Computed values

With DFT (r2SCAN), we obtain for FeCo3 in #123 a shear modulus of 109 GPa and a Young's modulus of 277 GPa.

Calculations on MnFeSbO6 in #31 with r2SCAN+U yield a shear modulus of 106 GPa and a Young's modulus of 270 GPa.

With DFT (r2SCAN), we obtain for NaGaH4 (sodium gallium hydride) in #88 a shear modulus of 9 GPa and a Young's modulus of 24 GPa.

With DFT (r2SCAN), we obtain for TiMn8Ir5 in #65 a shear modulus of 101 GPa and a Young's modulus of 253 GPa.

Calculations on Co3MnO4 in #31 with r2SCAN+U yield a shear modulus of 34 GPa and a Young's modulus of 93 GPa.

Calculations on V3(PO4)2 (vanadium(II) phosphate) in #12 with DFT (r2SCAN) yield a shear modulus of 84 GPa and a Young's modulus of 215 GPa.

Calculations on ScTiCo2Be18Si4 in #140 with DFT-PBEsol yield a shear modulus of 121 GPa and a Young's modulus of 279 GPa.

With DFT (r2SCAN), we obtain for Ti4FeC5 in #87 a shear modulus of 175 GPa and a Young's modulus of 427 GPa.